GFN1-xTB (tight binding) predicts that ordered Ta0.5Nb1.5Se3 (space group Pm) (+1% biaxial strain in the (001) plane) has a computed E_gap of 0.0 eV.